DFT results

Crystal  Space group  Case  Functional  Unpaired electrons (charge +2)  Unpaired electrons (charge +1)  Unpaired electrons (charge 0)  Local moment on the I atom (charge +1, in its PAW sphere) [μB]
InAl₃As₄  P4̄3m  I on the As site, chemically ordered alloy  r²SCAN  0.0  1  0.0  0.00